HISS predicts that an O vacancy near the interface of SiO2 on Si(111) (2.5 Å into the amorphous SiO2 from interface 2, at a site bonded to 2 Si) (remark: one site in one model; the carrier is trapped on other atoms nearby; its rebonding leaves an atom further out short of a bond; the defect moves or rebonds away from this site; the same calculation in HSE06 missed its lab check) has an effective correlation energy U_eff at charge state +1 of -2.73 eV. harmonic transition-state theory on r²SCAN+rVV10//rev-vdW-DF2 gives the reaction SiH3CH3* → CH3* + SiH3* on Si-terminated TaSi2(10-12) precovered with 7.9 CH3 per nm² (surface cell area 1.53 nm²) (remark: the same calculation in rev-vdW-DF2 missed its lab check on clean surfaces' barriers; the layer has a lower arrangement that the search missed; the barrier may be too high, as the path starts above the reactants' lowest state; the surface itself rearranges; counts from the reactant's rearranged layer; the top may be too high, as its layer is in a higher form than the reactant's; further bonds break past the saddle) a log10 of the reactive sticking probability at 300 °C, assuming no blocking by the layer of -24.2. DFT-HSE06 gives a substitutional phosphorus impurity at the silicon site adjacent to the hydrogen interstitial in low quartz (silica) (spin-polarized, total moment 1 μB at charge state -1 and 0 μB at charge state -2, not the lowest-energy structure but a metastable one at charge state -2) (remark: one charge is never the lowest (negative U); a lower electronic state was found; the pair isn't bound at some charges; such values missed their lab check) an E_rel (q = -1, from the q = -2 geometry) of 2.49 eV and an E_rel (q = -2, from the q = -1 geometry) of 2.12 eV. r²SCAN+rVV10 predicts that the band of the symmetric C-H stretch of CH3 bonded to N (6 modes per cell) at the reacting site after the step O-H* + Hf(NMe2)4 → O-Hf(NMe2)3* + HNMe2 on β-Si3N4(0001) with 6.0 OH/nm² and 6.0 NH/nm² (cell area 1.5 nm²) (remark: such values missed their lab check in r2SCAN+rVV10; the product may have lower forms) has a minimum harmonic wavenumber among the band's modes of 2942 cm-1, a harmonic wavenumber of the highest mode in the band of 2958 cm-1, an ω_harm for an E-field along the surface normal of 2957 cm-1 and a harmonic wavenumber for an electric field parallel to the surface of 2949 cm-1. RPBE on rescaled r²SCAN geometries predicts that the C-H interstitial pair in Rh (rhodium) in Fm-3m (108-site supercell, C–H distance 4.67 Å, no shared host neighbors, C coordinated by 6 Rh and H by 6 Rh) (remark: not checked against measurements) has an E_b (positive if bound) of -0.011 eV. rev-vdW-DF2 gives free-standing 2H-WS2 monolayer with Zr at the S site a thermodynamically stable charge state with the Fermi level at mid-gap of 0.00 e. B2GP-PLYP-D3(BJ)//ωB97X-D3(BJ) predicts that the gas-phase dissociative ionization e⁻ + SeMe(NEt2) → SeMe + NEt2⁺ (rearranged) + 2 e⁻ (remark: not checked against measurements) has a reaction threshold energy from thermochemistry at 0 K of 7.06 eV. r²SCAN+rVV10//rev-vdW-DF2 predicts that the dissociation of adsorbed SiH4 into adsorbed SiH3 and H on F-precovered Mo(321) (10.8 F atoms per nm²) (surface cell area 1.11 nm²) (remark: the same calculation in rev-vdW-DF2 missed its lab check on clean surfaces' barriers; the layer rearranges into a higher form than its reference, and a lower one may exist; an adsorbed state may be short-lived; it may split as it lands; the saddle has no imaginary mode on a rigid slab) has an activation energy (E_a) relative to the adsorbed reactant state of 0.20 eV. DFT-r2SCAN gives an O atom (bonded to 1 In and 2 Ga; 3.25 Å from the defect) at interstitial H (charge -1; as H on metal; nearest metals In at 1.8 Å, In at 2.0 Å, In at 3.0 Å, In at 3.4 Å and Ga at 3.5 Å) in a-In-Ga-O (cation ratio In:Ga = 2:1) (remark: not checked against measurements; a learned potential made the glass; usually not the lowest form at this charge; includes a lasting rearrangement of the glass; without the cell's charged background, about 0.2 eV higher per unit of positive charge; with the core hole its sign may differ) an O 1s binding energy shift without final-state effects, relative to the O average in the defect-free film of 0.34 eV and an initial-state chemical shift of the O 1s XPS binding energy from the same atom's defect-free value of -0.03 eV. r²SCAN ΔSCF gives a silicon-on-carbon antisite defect adjacent to the fluorine interstitial in 4H-silicon carbide in P63mc (4H polytype, charge +1, on the C site with 4 Si at 1.89 Å, atom: C with 5 Si at 1.92 to 2.38 Å, 4.0 Å from the defect) (remark: such values missed their lab check) a ΔE_B(C 1s) relative to the same site in the perfect lattice of 0.76 eV, a C 1s core-level shift with respect to the site-averaged pristine bulk value of 0.78 eV, an initial-state C 1s binding-energy shift with respect to the corresponding site in the pristine crystal of 0.88 eV and a screening contribution to the C 1s binding-energy shift with respect to the corresponding site in the pristine crystal of -0.12 eV. DFT-PBEsol gives a substitutional carbon impurity at the aluminum site in AlSb (aluminum antimonide) (defect charge of -1) (remark: its small supercell probably lowers the symmetry; from a small supercell, whose images affect the defect strongly) a C self-force constant (same in all directions) of 8.2 eV/Å². transition-state theory on rev-vdW-DF2//r²SCAN+rVV10 gives the reaction SiCl4 → SiCl3* + Cl* (dissociative adsorption) on clean anatase TiO2(101) (1.16 nm² supercell) (remark: r2SCAN+rVV10 missed its lab check on barriers; a barrierless path may exist) a lg(r/s⁻¹) per vacant site for reaction from the gas phase at 100 °C and 1 Torr of 4.1, a lg(r/s⁻¹) per vacant site for reaction from the gas phase at 200 °C and 1 Torr of 3.5, a lg(r/s⁻¹) per vacant site for reaction from the gas phase at 300 °C and 1 Torr of 3.1, a lg(r/s⁻¹) per vacant site for reaction from the gas phase at 400 °C and 1 Torr of 2.9, a base-10 log of the elementary-step rate constant, in s⁻¹, from the adsorbed initial state at 100 °C of 8.7 and a base-10 log of the elementary-step rate constant, in s⁻¹, from the adsorbed initial state at 200 °C of 9.4. rev-vdW-DF2 on r²SCAN+rVV10 geometries predicts that one Ne atom in GeS2 in non-crystalline form (at one cell's bottleneck, in a ring of 9 Ge and 8 S atoms, centred 2.4 Å from the nearest atom of the undisturbed glass, closest contact Ne to S 2.84 Å) (remark: not checked against measurements; a learned potential made the glass; the top is approximate, as no saddle converged) has a bottleneck energy of the easiest permeation path through the glass, relative to the permeant in vacuum of 0.31 eV. ωB97X-D3(BJ) predicts that the transition state on the gas-phase abstraction pathway from SiH2I2 + Br to SiHI2 + HBr (reaction path with spin multiplicity 2) has a bond-breaking Si···H distance of 1.76 Å, a Si-H Mayer bond order (breaking bond) of 0.44, a forming Br–H bond length of 1.63 Å and a Br–H Mayer bond order (forming bond) of 0.55. DFT-HSE06 predicts that interstitial Cu near the interface of SiO2 on Si0.75Ge0.25(001) strained to Si (2.3 Å into the Si0.75Ge0.25 from interface 2, bonded to 1 Ge + 5 Si at charge +1) (remark: one site in one model) has a net magnetic moment (spin only) in charge state +1 of 0.00 μB, a Cu–Si bond length, the shortest bond of the Cu atom, in charge state +1 of 2.361 Å and an intrinsic atomic orbital charge, Cu atom, q = +1 of 0.76 e. harmonic transition-state theory on optB88-vdW//rev-vdW-DF2 predicts that SiH2I2* → SiHI2* + H* on I-precovered Ni/Si-terminated NiSi(111) (5.2 I/nm²) (surface cell area 1.16 nm²) (remark: the same calculation in rev-vdW-DF2 missed its lab check on clean surfaces' barriers; the layer rearranges into a higher form than its reference, and a lower one may exist; an adsorbed state may be short-lived) has a log10 of the reverse rate constant in s⁻¹ at 300 °C, per site at unit coverages of 7.6. r²SCAN ΔSCF on r²SCAN+rVV10 geometries predicts that a Si atom (in ClSi; bonded to Cl, and to 4 Ta of the surface) of reacted SiCl4 (split into ClSi (on Ta) and 3 × Cl (on Ta)) on bare (110)-oriented tantalum surface (surface coverage 0.81 nm⁻²) (remark: not checked against measurements; other products may be lower) has an E_B(Si 2p3/2) + Φ(adsorbate-free surface) − E_B(Si 2p3/2 of Si bonded to 4 Cl in gas-phase SiCl4) of -6.41 eV, a silicon 2p3/2 chemical shift (initial-state part, relative to silicon bonded to 4 Cl in SiCl4 vapour, after adding the work function of the surface without adsorbates) of -2.92 eV and a final-state (FS) term of the Si 2p3/2 CLS (ref. Si bound to 4 Cl in SiCl4 gas, adsorbate-free surface WF added) of -3.49 eV. HISS predicts that a substitutional tungsten impurity at the hafnium site adjacent to a hafnium vacancy in monoclinic hafnium oxide (net magnetization 0 μB (q = -2), 1 μB (q = -3)) (remark: such values missed their lab check) has a vertical photoluminescence energy for electron capture at charge -2 of 1.18 eV and a vertical optical ionization energy, electron to the conduction band, initial charge state -3 of 3.29 eV. DFT-r2SCAN predicts that oxygen interstitial near the heterointerface of an amorphous ZrO2 film on amorphous SiO2 (depth of 0.8 Å in amorphous ZrO2 from interface 1, 2 O neighbor(s) in charge state +2, 3 Zr neighbor(s) in charge state -2, E_F = E_VBM of a-ZrO2, referenced to molecular O2) (remark: one site in one model; its depth differs with its charge; not checked against measurements) has a ΔE_f, charge state +1 of 0.46 eV. DD-r²SCAN gives a substitutional lanthanum impurity at the aluminum site adjacent to an oxygen vacancy in α-alumina (net magnetization 1 μB (q = +3), 0 μB (q = +2)) a transition level ε(+3/+2) measured from the VBM of 1.31 eV and a transition level ε(+3/+2) measured down from the CBM of 8.84 eV. PBEsol on r²SCAN+rVV10 geometries gives an M-phase (P21/c) Hf0.5Zr0.5O2 (010) film with 6 layers of metal ions and vacuum on both sides (Hf/Zr alternating plane by plane, ε_xx = ε_yy = +3%, unpassivated) (remark: not checked against measurements) an abs(E_vac(top face) − E_vac(bottom face)) of 0.01 eV. r²SCAN ΔSCF on r²SCAN+rVV10 geometries gives an I atom (in I2Si; bonded to Si, and to Ta of the surface; one of 2 alike) of reacted SiI4 (split into I2Si (on Ta) and 2 × I (on Ta)) on clean (100) facet of the cubic polymorph of TaN (distorted structure) (surface coverage 0.65 nm⁻²) (remark: not checked against measurements; the thin slab distorts; the surface is metastable, as it has a lower form; the slab is probably too thin, so it may be 0.4 eV off; other products may be lower) an I 3d5/2 binding energy shift relative to I bonded to Si in gas-phase SiI4 (work function of the adsorbate-free surface added) of -3.53 eV, an I 3d5/2 BE shift, initial-state part (adsorbate-free surface WF added, reference: I bonded to Si in gas-phase SiI4) of -1.37 eV and an electronic relaxation part of the work-function-corrected iodine 3d5/2 XPS shift vs. I attached to Si in SiI4 vapour (Φ of the adsorbate-free surface added) of -2.16 eV. r²SCAN+rVV10 predicts that Ni_ad on free-standing monolayer PdS2 (pentagonal) (remark: the carrier is lower when delocalised; such values missed their lab check) has a transition level ε(+1/0) measured from the VBM of -0.73 eV, a transition level ε(+1/0) measured down from the CBM of 2.16 eV and a vacuum-referenced (+1/0) charge transition level of -6.48 eV. B3LYP-D4/C-PCM gives the fourth intermediate in the aqueous cleavage of the Si-O bond of SiF2-O in the ring SiF2O(SiH2O) (a cluster model of strained SiO2) by H3PO4 (3 further explicit waters, etchant at 1 mol/L, associative path; at this point: adduct) an internuclear distance of the scissile Si–O bond to the leaving group of 1.924 Å.